Crystal	Space group	Case	Theory	Isotropic component of the boron-11 hyperfine interaction [MHz]	Dipolar hyperfine coupling T of ¹¹B (A∥ = a_iso + 2T) [MHz]	CQ(¹¹B) [MHz]	Local spin population from Voronoi analysis [electrons]
h-BN	P63/mmc	Be on B's site next to N on B's site, at the measured lattice, charge 0, spin 1/2, about Cs symmetry, nucleus: B with 3 N at 1.43 to 1.46 Å, 2.48 Å from the atom with the most spin	DD-PBE0 on HSE06 geometries	-3.90	-1.66	3.40	0.032